DD-PBE0 on HSE06 geometries run on wurtzite GaN in No. 186, Ga vacancy complexed with a substitutional O impurity at the N site, charge +1, spin 3/2, about Cs symmetry, nucleus: Ga with 4 N at 1.93 to 1.94 Å, 1.94 Å from the atom with the most spin, mean of 2 alike (remark: a state with opposed spins is lower; the ground state is unsure; the isotropic part lacks core polarization) finished: Fermi contact term for ⁶⁹Ga = -31.8 MHz, dipolar hyperfine coupling T(⁶⁹Ga) (A∥ = A_iso + 2T) = 1.07 MHz